First-principles data

amorphous Ta69Hf31 oxide was studied in r2SCAN+rVV10 (remark: a learned potential made the glass), where its mass density (ρ) equals 7.885 g/cm³, its Young's modulus of elasticity equals 89.031 GPa, its average coordination number of the cations equals 5.805, its mean bond length equals 2.008 Å and its energy of formation ΔEf equals -3.210 eV atom⁻¹.